First-principles data

We ran r2SCAN+rVV10 on Fr₂I₆LuNa (space group Fm-3m) and found that its mean Bader charge (Fr) is 0.86 e, its mean Bader charge (Na) is 0.86 e, its mean Bader charge (Lu) is 1.93 e and its mean Bader charge (I) is -0.75 e.